crystal; symmetry; functional; result
CaHf2Ir3; P4/mmm; r2SCAN; "shear modulus G 53.6 GPa; Young's modulus 143 GPa; Poisson's ratio ν 0.33; density 14.6 g/cm^3; bulk modulus 141 GPa; universal anisotropy 0.35"
niobium nickel boride (NbNiB3); No. 63; r2SCAN; "shear modulus G 132 GPa; Young's modulus 341 GPa; universal anisotropy 0.93"
titanium niobium indium nitride (Ti3NbIn2N2); No. 156; r2SCAN; "shear modulus G 96.5 GPa; Young's modulus 241 GPa; Poisson's ratio ν 0.25; bulk modulus 158 GPa; universal anisotropy 0.03"
Cr4Mn intermetallic; No. 87; r2SCAN; "shear modulus G 61.0 GPa; Young's modulus 142 GPa; bulk modulus 69.7 GPa; universal anisotropy 5.7"
calcium rhodium iridium antimonide (Ca2Rh3IrSb4); No. 115; r2SCAN; "shear modulus G 23.3 GPa; Young's modulus 65.2 GPa; universal anisotropy 0.95"
BaY2Mg9; R-3m; r2SCAN; "shear modulus G 23.2 GPa; Young's modulus 57.2 GPa; Poisson's ratio ν 0.23; bulk modulus 36.0 GPa; universal anisotropy 0.07"
gallium chromium telluride (Ga2CrTe4); No. 164; r2SCAN+rVV10; "shear modulus G 13.3 GPa; Young's modulus 35.2 GPa; universal anisotropy 1.7"
PSi3V12; No. 47; r2SCAN; "shear modulus G 95.1 GPa; Young's modulus 248 GPa; Poisson's ratio ν 0.30; universal anisotropy 0.05"
lanthanum rhodium phosphide (La4Rh7P6); No. 229; r2SCAN; "shear modulus G 40.1 GPa; Young's modulus 109 GPa; universal anisotropy 3.3"
lanthanum nickel aluminum oxide (La3NiAl2O9); No. 150; r2SCAN+U; "shear modulus G 85.2 GPa; Young's modulus 222 GPa; universal anisotropy 1.7"
Sr2Cu3AgSn4 intermetallic; No. 115; r2SCAN; "shear modulus G 22.1 GPa; universal anisotropy 0.31"
V3CrMn intermetallic; No. 63; r2SCAN; "shear modulus G 69.9 GPa; Young's modulus 179 GPa; universal anisotropy 1.2"
V5W4Mn intermetallic; No. 123; r2SCAN; "shear modulus G 67.1 GPa; Young's modulus 181 GPa; universal anisotropy 0.73"